{"formula": "CoP3", "sg": "Im-3", "case": "(110) surface, ending in P over 2 P and, on the other side, ending in 2 P over Co2P2", "xc": "r²SCAN", "average surface energy [J/m^2]": 1.69, "average isotropic surface stress (positive = tensile) [N/m]": -0.6}